Computed values

## clean (001) face of TiSi2 in the C54 structure, surface Ti atom (bonded to 10 Si, and to C of the adsorbate; 2.1 Å below the adsorbate-free surface's top heavy atom) beside reacted CF (split into C (on Si and Ti) and F (on Ti)), θ = 0.64 nm⁻²
r2SCAN on r2SCAN+rVV10 geometries results
remark: the thin slab distorts; the surface is metastable, as it has a lower form; other products may be lower
Bader charge of Ti (ground state): 1.28 e
Bader charge of Ti (with the core hole, counting its charge): 0.87 e

## pristine (101) facet of anatase TiO2, surface Ti atom (bonded to 5 O, and to S of the adsorbate; 0.7 Å below the adsorbate-free surface's top heavy atom) beside intact adsorbed H2S, θ = 0.86 nm⁻²
r2SCAN on r2SCAN+rVV10 geometries results
Bader charge of Ti (ground state): 2.27 e
Bader charge of Ti (with the core hole, counting its charge): 2.06 e